Simulation summary

ZrGa/AlN(0001̄) Schottky junction; r2SCAN with HSE06 band edges (remark: this method failed its lab check); n-type barrier height: 2.73 eV; p-type barrier height: 2.87 eV